Simulation summary

PBEsol gives BaCaMg (space group I4mm) (biaxially strained by -1% in the (110) plane) a density of states within about 0.2 eV of the Fermi level of 1.060 states/eV per atom, a mean Fermi velocity of 3.258 10⁵ m/s, an energy relative to the unstrained cell of 0.967 meV/atom and a mean in-plane stress, positive in tension of -0.434 GPa.